Calculated properties

the gas-phase reaction InH2(NEtMe) → InH2(NHMe) + C2H4 by transition-state theory on CCSD(T)//PBE0-D3(BJ) (remark: not checked against measurements) => lg(k∞/s⁻¹) at T = 200 °C -16.8, lg(k∞/s⁻¹) at T = 300 °C -11.4, lg(k∞/s⁻¹) at T = 400 °C -7.7
Co substituting for Si at the asymmetric 61.9° grain boundary (1 -5 5)/(-7 -1 1) (Σ17) in fluorite CoSi2, lowest arrangement found, 7.93 antisite atoms per nm² by GGA-PBEsol (remark: not checked against measurements; a lower structure may exist) => avg. segregation energy per anti-site atom (ref. substitutional site in bulk CoSi2, negative = attractive) -1.60 eV
hexagonal Ta5Ge3B (space group P63/mcm, #193), DFT-r2SCAN optimised crystal structure by LAK + Boltzmann transport with a constant mean free path (remark: the same calculation in r2SCAN missed its lab check; a component's sign depends on the scattering that is assumed) => 295 K ordinary Hall coeff. (low field, B along a, − for electrons, + for holes) -2.17 ×10⁻¹⁰ m³/C, initial slope dρ_H/dB of the ordinary Hall resistivity at 295 K for B ∥ c (negative if electron-like) 2.25 ×10⁻¹⁰ m³/C, direction-averaged initial slope dρ_H/dB of the ordinary Hall resistivity at 295 K (negative if electron-like) -0.695 ×10⁻¹⁰ m³/C
initially bare Mo(100), after adsorbing 1.3 N per nm², removal of one surface atom as Mo(g), 0.79 nm² cell by rev-vdW-DF2//r²SCAN+rVV10 (remark: not checked against measurements; an upper bound; r2SCAN+rVV10's magnetism here may be an artefact) => removal energy at the easiest site found, with any ligands taken from the surface 7.17 eV
gas-phase dissociation WO(NMe2)2⁻ → WO(NMe2) + NMe2⁻ by ωB97M-V//ωB97X-D3(BJ) (remark: not checked against measurements) => energy of dissociation at 0 K 4.05 eV
dissociative attachment process e + CBrI2 → I⁻ + CBrI in the gas phase by CCSD(T)//ωB97X-D3(BJ) (remark: not checked against measurements) => thermochemical reaction threshold ΔE(0 K) -1.20 eV
clean (110) surface of tungsten, reaction [C5H7O2]* + Hf(NMe2)4 → NMe2* + [C5H7O2]Hf(NMe2)3* (Hf(NMe2)4 = tetrakis(dimethylamido)hafnium) at a full inhibitor layer of acetylacetone (enol) (bound by Hacac → C5H7O2* + ½ H2; 2.7 per nm²), surface cell area 1.48 nm², p = 10 Pa by transition-state theory on optB88-vdW//r²SCAN+rVV10 (remark: not checked against measurements; from a constrained structure, not a true saddle; the final products' energy is unknown; with estimated vibrations) => log10(net TOF / s⁻¹) at 150 °C, without competing reactions -32.3, log10(net TOF / s⁻¹) at 250 °C, without competing reactions -27.5, log10(net TOF / s⁻¹) at 350 °C, without competing reactions -24.1
cubic In2O3, P-for-In substitution, charge +2, C2 symmetry, local vibrational mode: the 4th highest of 4, mostly of atoms other than the defect's P by r²SCAN => KE(O)/KE(mode) for O at 1.59 Å from defect P (higher ratio of 2 such atoms) 0.26, KE(O)/KE(mode) for O at 1.56 Å from defect P (higher ratio of 2 such atoms) 0.25, KE(O)/KE(mode) for O at 1.56 Å from defect P (lower ratio of 2 such atoms) 0.25, KE(O)/KE(mode) for O at 1.59 Å from defect P (lower ratio of 2 such atoms) 0.25
RuF3 adsorbed on Al-terminated RuAl(100) precovered with 5.6 CH3 per nm², 1.07 nm² cell by rev-vdW-DF2 (remark: the layer rearranges into a higher form than its reference, and a lower one may exist) => net QTAIM charge on the adsorbate -2.29 e, adsorption-induced work function change 0.13 eV, harmonic ν_max of the adsorbate 480 cm^-1
gas-phase electron-impact dissociative ionization TeBr(NH2) + e⁻ → Br⁺ + Te(NH2) + 2e⁻ by PBE0-D3(BJ)//ωB97X-D3(BJ) (remark: not checked against measurements) => thermochemical reaction threshold ΔE(0 K) 14.08 eV
unimolecular decomposition of BHCl(g) to BCl(g) and H(g) by CCSD(T)//ωB97X-D3(BJ) (remark: not checked against measurements) => BDE at 0 K 2.57 eV
2-atom Co cluster on bare Ti-terminated TiN(111), most favorable adsorption geometry found, cluster unreacted with the surface by GGA-PBEsol (remark: the same calculation in r2SCAN+rVV10 missed its lab check; includes a change of the slab's own moment; the program warned about an electronic state; the slab's magnetism may be an artefact; its magnetic state differs between methods) => E_b = [n E_adatom/slab − E_cluster/slab − (n − 1) E_slab]/n 0.06 eV, energy required to detach a single atom from the cluster onto the bare surface as an isolated adatom 0.13 eV